| formula | symmetry | theory | remark | mixing enthalpy with respect to P3m1 Pt2SSe3 and P3m1 Pt2STe3 [meV atom⁻¹] |
|---|---|---|---|---|
| Pt2STe2Se | P3m1 | r2SCAN+rVV10 | doubtful: it includes the strain energy of another functional's geometry | -2.562 |